DFT results

Task: estimate the DFT-PBEsol result for an isolated Cu adatom at an Ge-alloyed B-type step edge on Cu(111) (Ge in alternate edge sites) (remark: the same calculation in r2SCAN+rVV10 missed its lab check on barriers; the added element's arrangement is assumed).
Answer: upper-terrace surface diffusion activation energy, hop mechanism 0.100 eV, barrier to adatom hopping along the ascending step edge, on the lower terrace side 0.411 eV, step-descent barrier by hopping, from the upper step edge 0.431 eV, EES (hopping), descent saddle relative to terrace saddle 0.544 eV, descent saddle-point energy for the exchange mechanism, relative to the upper-edge adsorption site 0.057 eV and ES barrier for descent by exchange, E_saddle(step) − E_saddle(terrace) 0.170 eV

Task: estimate the RPBE result for a Ru(0001) B step with a triangular microfacet, Mg at every third edge position and a single Ru adatom at it (remark: the same calculation in r2SCAN+rVV10 missed its lab check on barriers; the adatom is metastable, as it's lower once it enters or rearranges the surface; functionals disagree on its spin; the added element's arrangement is assumed).
Answer: upper-terrace surface diffusion activation energy, hop mechanism 0.746 eV, barrier to adatom hopping along the ascending step edge, on the lower terrace side 1.130 eV, step-descent barrier by hopping, from the upper step edge 0.777 eV, EES (hopping), descent saddle relative to terrace saddle 0.198 eV, descent saddle-point energy for the exchange mechanism, relative to the upper-edge adsorption site 0.536 eV and ES barrier for descent by exchange, E_saddle(step) − E_saddle(terrace) -0.043 eV

Q: What does RPBE give for a single Ir adatom at an A-type step on Ir(111) with 50% In in the edge row, at every other site (remark: the same calculation in r2SCAN+rVV10 missed its lab check on barriers; the adatom is metastable, as it's lower once it enters or rearranges the surface; the added element's arrangement is assumed)?
A: The upper-terrace surface diffusion activation energy, hop mechanism is 0.442 eV, the barrier to adatom hopping along the ascending step edge, on the lower terrace side is 1.138 eV, the step-descent barrier by hopping, from the upper step edge is 0.928 eV, the EES (hopping), descent saddle relative to terrace saddle is 0.360 eV, the descent saddle-point energy for the exchange mechanism, relative to the upper-edge adsorption site is 0.136 eV and the ES barrier for descent by exchange, E_saddle(step) − E_saddle(terrace) is -0.432 eV.

Q: What does r2SCAN+rVV10 give for a single ruthenium adatom at an A-type step, with its square microfacet, on Rh(111) (remark: this method missed its lab check on barriers; functionals disagree on its spin; the slab's magnetism may be an artefact)?
A: The upper-terrace surface diffusion activation energy, hop mechanism is 0.181 eV, the barrier to adatom hopping along the ascending step edge, on the lower terrace side is 0.675 eV, the step-descent barrier by hopping, from the upper step edge is 0.605 eV, the EES (hopping), descent saddle relative to terrace saddle is 0.543 eV, the descent saddle-point energy for the exchange mechanism, relative to the upper-edge adsorption site is 0.237 eV and the ES barrier for descent by exchange, E_saddle(step) − E_saddle(terrace) is 0.175 eV.